the gas-phase dissociative ionization e⁻ + GeCl4(NH3) → GeCl4⁺ + NH3 + 2 e⁻; PBE0-D3(BJ)//ωB97X-D3(BJ) (remark: not checked against measurements); thermodynamic threshold energy at 0 K: 11.31 eV
hydroxylated monoclinic HfO2(-111), with 2.3 terminal OH and 2.3 bridging OH per nm², after adsorbing 6.1 HCl per nm², 1.31 nm² cell; r²SCAN+rVV10; total number of ruptured back bonds in the cell: 0.0